Computed values

[rev-vdW-DF2] reaction Rh(CH2CHCHCH2)Cp(g) + 19/2 O2(g) → Rh(s) + 9 CO2(g) + 9/2 H2(g) + H2O(g) (remark: this method missed its lab check, putting depositions too far uphill): ΔE_elec of reaction = -39.13 eV, reaction free energy ΔG(T = 200 °C, pi = 1 bar for each gas) = -41.65 eV, reaction free energy ΔG(T = 300 °C, pi = 1 bar for each gas) = -42.07 eV, reaction free energy ΔG(T = 400 °C, pi = 1 bar for each gas) = -42.51 eV
[r²SCAN+rVV10//rev-vdW-DF2] the reaction MoCp(CO)2(NO)(g) → Mo(s) + 1/2 C2H4(g) + C2H2(g) + HCN(g) + 3 CO(g) (remark: this method missed its lab check, putting depositions too far uphill): ΔE_elec of reaction = 5.58 eV, reaction free energy ΔG(T = 200 °C, pi = 1 bar for each gas) = 1.87 eV, reaction free energy ΔG(T = 300 °C, pi = 1 bar for each gas) = 1.17 eV, reaction free energy ΔG(T = 400 °C, pi = 1 bar for each gas) = 0.47 eV
[RPBE//rev-vdW-DF2] reaction Ru(cymene)(chd)(g) + 16 O2(g) → Ru(s) + 16 CO2(g) + 11 H2(g), chd: 1,3-cyclohexadiene, cymene: p-cymene (remark: this method missed its lab check, putting depositions too far uphill): ΔE_elec of reaction = -61.58 eV, reaction free energy ΔG(T = 200 °C, pi = 1 bar for each gas) = -68.71 eV, reaction free energy ΔG(T = 300 °C, pi = 1 bar for each gas) = -69.86 eV, reaction free energy ΔG(T = 400 °C, pi = 1 bar for each gas) = -71.05 eV
[rev-vdW-DF2] reaction Ir(cod)Cp(g) + 5/11 (CH3)3CNH2(g) → Ir(s) + 1.795 cod(g) + 5/11 HCN(g), cod: 1,5-cyclooctadiene (remark: this method missed its lab check, putting depositions too far uphill): ΔE_elec of reaction = 0.64 eV, reaction free energy ΔG(T = 200 °C, pi = 1 bar for each gas) = -0.07 eV, reaction free energy ΔG(T = 300 °C, pi = 1 bar for each gas) = -0.22 eV, reaction free energy ΔG(T = 400 °C, pi = 1 bar for each gas) = -0.36 eV